Computed values

According to r²SCAN+rVV10, Sr₂Sn₂AsP in P4mm has an electron occupation of the 5s subshell per tin atom of 1.5, a normalized first moment of the occupied Sn 5s projected density of states about E_F of -7.23 eV, an electron occupation of the 5p subshell per tin atom of 2.5, an electron occupation of the 4s subshell per arsenic atom of 1.7, a normalized first moment of the occupied As 4s projected density of states about E_F of -10.33 eV and an electron occupation of the 4p subshell per arsenic atom of 4.4. According to r2SCAN meta-GGA, BiAlRuO₆ in P4₂nm has a Ru spin moment magnitude (with SOC) of 1.14 Bohr magnetons. According to r2SCAN meta-GGA, NaTl2AgF8 in I-4m2 has a nearest-neighbour bond length d(Tl–F) of 2.29 Å, a nearest-neighbour bond length d(Na–F) of 2.40 Å and a nearest-neighbour bond length d(Ag–F) of 2.46 Å. At the r2SCAN meta-GGA level, CuPO₃ in R3̄ shows a r2SCAN band gap without spin-orbit coupling of 2.24 eV. At the r2SCAN meta-GGA level, NiRhAu₂ in P4mm shows a net magnetic moment μ of 0.46 μB per atom. At the r²SCAN+U level, MnIn₂CrO₆ in P1 shows an avg. Bader vol. (Mn) of 8.1 Å3, an avg. Bader vol. (In) of 11.9 Å3, an avg. Bader vol. (Cr) of 7.8 Å3 and an avg. Bader vol. (O) of 12.1 Å3. At the r2SCAN meta-GGA level, BaAg₆Ge₂ in P4/mmm shows a magnitude of e²qQ/h at the Ge site of 41.6 MHz and a highest NQR transition frequency for Ge of 6.93 MHz. According to r²SCAN+U+rVV10 shifted to the HSE06 gap, FeZrI6 in P-31m has a long-wavelength index of refraction of 2.36, an optical permittivity ε_opt of 5.55, an index of refraction n for 589 nm light of 2.60, a birefringence Δn at long wavelengths of 0.158, a 589 nm birefringence of 0.246 and an absorption threshold for vertical transitions at α = 1 μm⁻¹ of 2.84 eV.